{"compound": "polar orthorhombic HfO2", "space_group": "Pca2_1, No. 29", "system": "nitrogen substituting for oxygen (NO), on the O site with 3 Hf neighbours at a mean 2.10 Å, net spin 0 μB at charge +3 and 1 μB at charge +2", "method": "hybrid DFT (HSE06)", "remark": "it has rearranged away from the named sites; a lower electronic state was found; one vibration describes it poorly; such values missed their lab check", "mean number of phonons emitted (Huang–Rhys factor) on relaxing in charge state +3 from the charge +2 geometry": 32, "energy of the effective phonon mode at charge +3, 1D configuration coordinate for the +3/+2 transition [meV]": 71, "mean number of phonons emitted (Huang–Rhys factor) on relaxing in charge state +2 from the charge +3 geometry": 110, "energy of the effective phonon mode at charge +2, 1D configuration coordinate for the +3/+2 transition [meV]": 35}
{"compound": "alpha-quartz SiO2", "space_group": "P3221", "system": "F on O's site next to Sn on Si's site, net spin 1 μB at charge 0 and 0 μB at charge -1, in a metastable form at charge 0", "method": "DFT (r2SCAN)", "remark": "it has rearranged away from the named sites; one vibration describes it poorly; such values missed their lab check", "mean number of phonons emitted (Huang–Rhys factor) on relaxing in charge state 0 from the charge -1 geometry": 57, "energy of the effective phonon mode at charge 0, 1D configuration coordinate for the 0/-1 transition [meV]": 18, "mean number of phonons emitted (Huang–Rhys factor) on relaxing in charge state -1 from the charge 0 geometry": 64, "energy of the effective phonon mode at charge -1, 1D configuration coordinate for the 0/-1 transition [meV]": 19, "emission FWHM at 0 K for electron capture in charge state 0 [eV]": 0.55, "PL band width W(0 K) for hole capture by the -1 state [eV]": 0.52}
{"compound": "corundum (Al2O3)", "system": "nickel interstitial (Ni(i)), net spin 1 μB at charge -1 and 0 μB at charge -2", "method": "DFT (r2SCAN)", "remark": "one charge is never the lowest (negative U); one vibration describes it poorly; such values missed their lab check", "mean number of phonons emitted (Huang–Rhys factor) on relaxing in charge state -1 from the charge -2 geometry": 48, "energy of the effective phonon mode at charge -1, 1D configuration coordinate for the -1/-2 transition [meV]": 32, "energy of the effective phonon mode at charge -2, 1D configuration coordinate for the -1/-2 transition [meV]": 52, "PL band width W(0 K) for hole capture by the -2 state [eV]": 0.61}
{"compound": "ordered Hf0.5Zr0.5O2", "space_group": "Pc, No. 7", "system": "carbon substituting for oxygen (CO), on the O site with 1 Hf + 2 Zr neighbours at a mean 2.11 Å, net spin 0 μB at charge 0 and 1 μB at charge -1, in a metastable form at charge -1", "method": "HISS", "remark": "one charge is never the lowest (negative U); a lower electronic state was found; one vibration describes it poorly; from an extrapolated curve; such values missed their lab check", "mean number of phonons emitted (Huang–Rhys factor) on relaxing in charge state -1 from the charge 0 geometry": 87}